Computed values

DFT (PBEsol) run on Ga₃AlN₂As₂ (Cmm2), point defect V_Al (q = 0), simulation box of 32 atoms finished: electronic density of states near the Fermi level (within about 0.4 eV) = 0.218 states/eV per atom
DFT (PBEsol) run on pyrite-type nickel disulfide, point defect Sn_Ni, 12.5% Sn substitution finished: length of lattice vector a = 5.633 Å, avg. dopant–NN distance (6 neighbors) = 2.606 Å, volume change per atom = 6.235 %
DFT-LDA run on PbPTe₃ (R3̄), nanosheet, layer count 1 finished: energy of cleavage = 0.19 J/m2
DFT (PBEsol) run on Fe2Co3Cu3 (P4mm), neutral Co vacancy (next to 4 Co, 4 Cu and 4 Fe), 32-atom cell finished: electronic density of states near the Fermi level (within about 0.4 eV) = 0.829 states/eV per atom, spin polarization P close to the Fermi level = -49.87 %, total spin magnetic moment of the cell = 38.03 μ_B, largest single-site spin moment (m_max) = 2.644 μ_B